| Compound | Space group | Method | Remark | Largest local magnetic moment (spin contribution) [Bohr magnetons] |
|---|---|---|---|---|
| Cs2MnS2 | Ibam | DFT (r2SCAN) | not the ground state | 4.226 |